At the HSE06 ΔSCF on r2SCAN+rVV10 geometries level, a Ge atom (bonded to 4 I) of gaseous germanium tetraiodide (GeI4) (isolated molecule) (remark: a 3p hole stands in for the 3d one) shows an E$_{B}$(Ge 3d5/2) (E$_{vac}$ = 0, calibrated to one experimental line) of 38.14 eV and an E$_{B}$(Ge 3d5/2) − E$_{B}$(Ge 3d5/2 of Ge bonded to 4 H in gas-phase GeH$_{4}$) of 1.29 eV.
At the r2SCAN ΔSCF on r2SCAN+rVV10 geometries level, Cl-terminated Si$_{0.5}$Ge$_{0.5}$(100)-(2×1) (one Cl per dimer atom) (remark: one random arrangement of the alloy; a 3p hole stands in for the 3d one) shows a bulk-like Ge 3d5/2 binding energy at about 6 Å depth (vacuum-level reference, calibrated using one measured line) of 34.98 eV.
According to HSE06 ΔSCF on r2SCAN+rVV10 geometries, a surface Ge atom (bonded to 3 Ge, and to Cl of the adsorbate; 0.7 Å below the adsorbate-free surface's top heavy atom) beside intact adsorbed MoO2Cl2 on clean Ge(100)-p(2×2) with buckled dimers (surface concentration Γ = 0.78 nm⁻²) (remark: its lab check passed, but had no case like this; a 3p hole stands in for the 3d one) has a Ge 3d5/2 core-level binding energy (CLBE, from the surface's pre-adsorption vacuum level, aligned to one measured peak) of 34.29 eV and a Ge 3d5/2 binding energy shift relative to the substrate peak of 0.47 eV.
At the PBEsol ΔSCF on r2SCAN+rVV10 geometries level, a surface Ge atom (bonded to 6 O; 1.1 Å below the surface's top heavy atom; one of 6 alike) of bare (110) surface of rutile GeO$_{2}$ (remark: its lab check passed, but had no case like this; a 3p hole stands in for the 3d one) shows an E$_{B}$(Ge 3d5/2) (E$_{vac}$ = 0, calibrated to one experimental line) of 37.60 eV and a Ge 3d5/2 binding energy shift relative to the substrate peak of -0.65 eV.